Simulation summary

We ran r2SCAN+rVV10 on Bi3 cluster adsorbed on monolayer WS2 (most stable isomer not lying flat on the surface) and found that its shortest Bi-Bi distance in the cluster is 2.87 angstrom, its shortest bond length to surface S is 3.61 angstrom, its cluster net charge from Bader analysis is 0.12 e, its net Hirshfeld spin moment of the cluster is 1.0 μB and its E_adh, frozen free-cluster reference (positive = bound) is 0.48 eV.